## IrRhPt10 (C2/m)
LDA (VWN) results
remark: doubtful: it includes the strain energy of another functional's geometry
ΔH$_{mix}$ relative to RhPt$_5$ (Cmmm) and IrPt$_5$ (Cmmm): -1.850 meV/atom